Computed values

crystal, space group, system, theory, remark, result
monoclinic Rh₄NiPtAl₆, C2/m, -, DFT-r2SCAN, -, "⟨dNN⟩ (Pt site, 14-fold coordination) 2.763 Å"
orthorhombic Y₃Sb₂Se, Immm, -, DFT-r2SCAN, -, K0 69 GPa
rhombohedral SrZrNi₂Sb₂, R3m, -, DFT-r2SCAN, -, V/N 22.2 Å³ per atom
trigonal Tl₂LiCrH₆, P3̄m1, -, WC, -, V/N 12.3 Å³ per atom
tetragonal Ba₂FePtN, P4/mmm, under 4 GPa pressure, DFT-PBEsol, -, net magnetization 0.00 μB per atom
orthorhombic In₂B₃N₄As, Imm2, "(001) in-plane biaxial strain of +4.5%, no out-of-plane cell relaxation", rev-vdW-DF2, -, ΔE vs. the undeformed cell 44.52 meV per atom; direction-averaged in-plane stress σip (positive for tension) 12.57 GPa
hexagonal Bi₃Se₃O, P6₃/m, -, SevenNet-0 (machine-learned potential), -, V/N 28.6 Å³ per atom
orthorhombic PuSi₂, Cmmm, -, DFT-HSE06, doubtful: the cell isn't fully relaxed, net magnetization 0.00 μB per atom
hexagonal NiCrSb₂, P6₃/mmc, -, DFT-HSE06, not the ground state; without LO-TO splitting, maximum zone-center phonon frequency (no LO-TO splitting) 220 cm-1
monoclinic Cr₂Rh₂CoNi, Pm, -, MS2, -, electronic DOS in a window of about ±0.2 eV centered on the Fermi energy 1.018 states/eV per atom
C14H10P2, P21/c, -, DD-RSH-CAM, -, computed electronic band gap 4.07 eV
trigonal Al₃Se₂S, P3m1, under 3 GPa pressure, r2SCAN+D3(BJ), -, elastic constant C33 78.01 GPa; elastic constant C44 18.78 GPa; polycrystalline Poisson's ratio ν (Hill average) 0.274
ZnGeO3, Amm2, -, SevenNet-0 (machine-learned potential), -, G_VRH 34.77 GPa; Hill Young's modulus EH 91.96 GPa; polycrystalline Poisson's ratio ν (Hill average) 0.322; polycrystalline longitudinal sound velocity 5.631 km s⁻¹; shear sound speed (polycrystalline) 2.883 km s⁻¹; θD^el 391.9 K
monoclinic SiSSe, P2₁/c, "ε_[001] = +1%, uniaxial", r2SCAN+D3(BJ), doubtful, hole conductivity effective mass (directional harmonic mean) 1.825 m₀
rhombohedral KMoBr₆, R3̄m, cell parameters taken from RbMoBr₆, DFT-PBEsol, -, electronic DOS in a window of about ±0.2 eV centered on the Fermi energy 0.644 states/eV per atom; spin polarization near EF 99.25 %; maximum local spin moment 0.879 μ_B
tetragonal CoPtNi₂, P4/mmm, -, EAM (force field), without LO-TO splitting, maximum zone-center phonon frequency (no LO-TO splitting) 285 cm-1